First-principles data

HSE predicts that a nanosheet of Ge2Bi2Se5 (biaxial strain ε_∥ = +1%) (remark: doubtful: the cell may not be fully relaxed) has a z_max − z_min of the atomic positions of 13.36 Å.